Formula  Case  Method  Remark  Result
rupture of the Si–N linkage of Si(NH2)2(OH)–N(SiH3)2 (a molecular model of silicon nitride) by H3PO4 and H3O⁺ acting together in water  3 further explicit waters, etchant at 1 mol/L, its parts already together, an alternative to the lowest path found, associative path  ωB97M-V/SMD//B3LYP-D4  this method missed its lab check; ωB97M-V's Si-N barriers are far below those from measured etch rates  Gibbs energy barrier at 25 °C (largest rise from the reactants or any minimum reached first) 38.8 kJ/mol
sapphire (Al2O3)  complex of a native O interstitial and an Y-for-Al substitution (O(i)–Y(Al)), charge +2, spin 1, about C1 symmetry, nucleus: O with 4 Al at 1.87 to 1.99 Å, 2.48 Å from the atom with the most spin  DFT-HSE06  -  isotropic ¹⁷O hyperfine coupling a -4.67 MHz; axial ¹⁷O hyperfine coupling b (A∥ = a + 2b) -5.61 MHz; quadrupole coupling eQVzz/h of ¹⁷O 1.66 MHz; field-gradient asymmetry η 0.70; net spin on the atom (in its Voronoi cell) 0.061 electrons; net s spin on the atom (in its PAW sphere) 0.002 electrons
the gas-phase abstraction AlH(CH3)2 + Br → Al(CH3)2 + HBr  -  collision-limit rate theory on CCSD(T)//ωB97X-D3(BJ)  this method's rates of abstraction were about tenfold off measurements; no saddle was found, and the real rate may be far lower; the pair may be trapped as a complex  log10 of an upper bound on the rate constant in cm³ molecule⁻¹ s⁻¹ (100 °C, high-pressure limit) -9.4; log10 of an upper bound on the rate constant in cm³ molecule⁻¹ s⁻¹ (200 °C, high-pressure limit) -9.4; log10 of an upper bound on the rate constant in cm³ molecule⁻¹ s⁻¹ (300 °C, high-pressure limit) -9.3; log10 of an upper bound on the rate constant in cm³ molecule⁻¹ s⁻¹ (400 °C, high-pressure limit) -9.3
subsurface nitrogen occupying an interstitial position in Al-terminated Al3Ti(110)  the most weakly bound atom of an adsorbed layer of 5.7 N atoms/nm² (4 per cell), with the others left on the surface, most stable site 2.15 to 5 Å deep  RPBE on rescaled rev-vdW-DF2 geometries  the same calculation in rev-vdW-DF2 missed its lab check on pure metals  energy relative to N on the surface 0.43 eV
chlorine-terminated m-HfO2(-111) with a Cl surface density of 9.2 nm⁻²  reaction Hf(CH3COO)* + Cl* + CH3COOH(g) → Hf(CH3COO)2* + HCl(g) at a top Hf atom (originally bonded to 4 O and 3 Cl), 1.31 nm² cell  HSE06-D3(BJ)//r2SCAN+rVV10  not checked against measurements; includes the strain of a crowded layer; may include a rearrangement of the surface  reaction energy of the ligand's uptake -0.56 eV
hydrolytic Sn–N bond cleavage with H3O⁺ in acidic aqueous solution (oxidised tin nitride surface modelled as a SnF3-NHSn(OH)3 cluster)  3 further explicit waters, etchant at 1 mol/L, hydrolysis  ωB97M-V/C-PCM//B3LYP-D4  this method missed its lab check; the metal has fewer neighbors than in many solids, so may react far more easily than its film; the metal may hold too few waters; ωB97M-V's barriers on metals are below measured ones; forms with a further bridge, which can be much lower, were left out  Gibbs energy barrier at 25 °C (largest rise from the reactants or any minimum reached first) 96.7 kJ/mol; log10 of the Eyring rate per bond in s⁻¹ (25 °C, 1 mol/L of etchant) -4.2
bare Ir(111)  ordered monolayer of the sulfonic acid C12H26O3S (R-SO3H → RSO3* + ½ H2, R = dodecyl), 4.49 molecules per nm², 2 per cell  rev-vdW-DF2  this kind of calculation missed its lab check; such changes were mostly too negative  change in work function on coating -1.99 eV
AlN (10-10) face with all top aluminum sites singly occupied by NH2 and all top nitrogen sites singly occupied by hydrogen  surface Al atom (bonded to 3 N, and to F of the adsorbate; 1.8 Å below the adsorbate-free surface's top heavy atom) beside reacted WF6 (split into F5H2NW (with NH2 from the slab, on N) and F (on Al)), coverage 1.08 per nm²  r2SCAN on r2SCAN+rVV10 geometries  other products may be lower  Bader charge of Al (ground state) 2.43 e; Bader charge of Al (with the core hole, counting its charge) 2.80 e